First-principles data

crystal & symmetry & system & functional & remark & result \\
\hline
wurtzite GaN with Li on 2.08% of the cation sites and Ti on 4.17% of the cation sites & - & stress-free, one quasi-random Ga45Ti2LiN48 cell & DFT (LDA) & not checked against measurements & vL along c at constant D 7.96 km/s \\
[MoO2F3(OH)]²⁻(aq) & - & geometry: octahedral, multiplicity: 1 & ωB97M-V/SMD//B3LYP-D4 with 12 explicit outer waters & - & net IAO charge on the outer-sphere waters -0.41 e \\
Si & Fd-3m & under a constant hydrostatic pressure of 4 GPa, in shear on (111) along [11-2], other stresses relaxed, stress and strain counted from the hydrostatic state & RPBE & not checked against measurements & ideal shear strength (ISS) taken as the first peak in true stress 7.15 GPa; engineering shear strain γm corresponding to the stress maximum 28 % \\
titanium silicon carbide & No. 194 & Si vacancy (v(Si)) diffusion, self-diffusion & optB86b-vdW on r²SCAN geometries & not checked against measurements; activation energies built on it missed their lab check & migration energy in the (001) plane 0.71 eV \\
aqueous ligand substitution [AsO2(OH)2]⁻ + H2O2 → [AsO2(HO2)(OH)]⁻ + H2O & - & ligand, in any protonation state: peroxide & ωB97M-V/SMD//B3LYP-D4 with no outer waters & not checked against measurements, and ωB97M-V/SMD's mean absolute error on binding constants is 8.1 log units & decadic logarithm of Keq at 25 °C -2.1; ΔG°_rxn(25 °C) 11.9 kJ/mol \\
gaseous MoCpH(CO) & - & name: carbonyl(cyclopentadienyl)hydridomolybdenum & ωB97M-V//ωB97X-D3(BJ) & a ground state's spin is unsure & Mo(4d) character of the attached electron's orbital at the anion's equilibrium geometry 66 %; C(2p) character of the attached electron's orbital at the anion's equilibrium geometry 17 %; O(2p) character of the attached electron's orbital at the anion's equilibrium geometry 13 %; r_rms (added-electron orbital, anion at its optimized geometry) 1.7 Å \\
a-InGaZnO4 cooled at a rate of 270 × 10¹² K/s & - & O atom (bonded to 1 In and 2 Ga; 2.77 Å from the defect) at an O vacancy (charge 0; the missing O was bonded to 1 In, 1 Ga and 2 Zn; nearest metals Ga at 1.5 Å, In at 1.9 Å, Zn at 2.2 Å, Zn at 2.5 Å and In at 3.5 Å) & DFT-r2SCAN & such values missed their lab check; a learned potential made the glass & ¹⁷O C_Q 6.02 MHz; asymmetry parameter of the nuclear quadrupole interaction 0.37 \\
splitting of surface-bound RuO(Me-amd) into RuO and Me-amd adsorbates on the (10-15) face of ruthenium & - & Me-amd: N,N'-dimethylacetamidinate & optB88-vdW//rev-vdW-DF2 & the same calculation in rev-vdW-DF2 missed its lab check; the barrier may be too low, as DFT didn't follow the whole path & activation barrier relative to the adsorbed reactant 0.77 eV \\
3C-SiC:Sb (F-43m, 0.926% of C sites, [Sb] = 4.5×10²⁰ cm⁻³) & - & regularly spaced neutral dopants, constrained to the pristine r2SCAN cell, no SO coupling & DFT-r2SCAN & the same calculation in HSE06 missed its lab check & m*e,opt of the undoped host in the RBA at matched carrier density 0.327 m0; unscreened plasma energy of the undoped host in the rigid-band approximation at the same electron concentration 1.38 eV \\
a-HfO2 slab with 6.7 surface OH per nm² & - & reaction O-H* + Si(nPr)(OMe)3 → O-Si(nPr)(OMe)2* + MeOH (Si(nPr)(OMe)3 = trimethoxy(propyl)silane), 1.19 nm² supercell, gas pressure 10 Pa & transition-state theory on optB88-vdW//r²SCAN+rVV10 & not checked against measurements; one patch of a glass that a learned potential made; other bonds change too & −kB d ln k_des/d(1/T) of the gaseous product at 250 °C 0.69 eV; log10 k_des (k_des in s⁻¹) for the gaseous product at 250 °C 10.8 \\
the gas-phase protolysis MoO2Br2 + CH3CH(CH3)OH → MoO2(CH3CH(CH3)O)Br + HBr & - & - & transition-state theory with Eckart tunneling on ωB97M-V//ωB97X-D3(BJ) & this method missed its lab check on rates & log10(k∞/k_coll) at 100 °C -9.4; log10(k∞/k_coll) at 200 °C -8.8; log10(k∞/k_coll) at 300 °C -8.3; log10(k∞/k_coll) at 400 °C -8.0 \\
amorphous In-Ga-Zn oxide (In:Ga:Zn = 4:1:1) & - & In atom (bonded to 6 O; 3.89 Å from the defect) at interstitial H (charge -1; as a hydroxyl; nearest metals Zn at 2.5 Å, In at 2.8 Å, In at 2.8 Å, Ga at 3.0 Å and Ga at 3.1 Å) & HSE06 on r²SCAN geometries & such values missed their lab check, which had only other elements; a learned potential made the glass; it may ionize in a larger cell; metals trap two of the electrons, and in HSE06 such forms are almost never as stable as charge +1 & C_Q(¹¹⁵In) 174 MHz \\
wurtzite AlN with Mg on 16.7% of the cation sites and Ta on 8.33% of the cation sites & - & (0001) film at -1% biaxial strain, one quasi-random Al36Mg8Ta4N48 cell, lowest unconstrained path found for polarization reversal in 48 formula units & DFT (LDA) & not checked against measurements & ferroelectric switching barrier 86.4 meV per formula unit \\
amorphous Ta2O5 with 4.7 OH per nm² & - & H2 adsorbed on a full inhibitor layer of trimethoxy(propyl)silane (bound by Si(nPr)(OMe)3 + H* → SiC5H13O2* + CH4O; 1.6 per nm²), 1.27 nm² cell, gas at 10 Pa & transition-state theory on r²SCAN+rVV10 & this method missed its lab check on layers' densities and losses; one patch of a glass that a learned potential made; the slab has a lower form & base-10 logarithm of the equilibrium fractional coverage of the intact adsorbate at 250 °C, without reactions -8.7 \\
Be-for-Al substitution at the (10-10) 180° domain wall of wurtzite-structure AlN & - & zigzag inversion domain boundary (IDB*), charge state q = -1, one defect per 185 Å² of wall, planar wall motion & HSE06 on r²SCAN+rVV10 geometries & not checked against measurements & domain-wall motion barrier without the defect, for the same wall area 5.947 eV \\
bilayer van der Waals heterostructure of SnSe2 on HfSe2 in the antiparallel AbC AcB configuration & - & stacking sequence read from the bottom up, capital letters denote anions, lattice-matched by strain & rev-vdW-DF2 & not checked against measurements; sensitive to the choice of valence shells & d_int (distance between the layers' facing atomic planes) 3.036 Å \\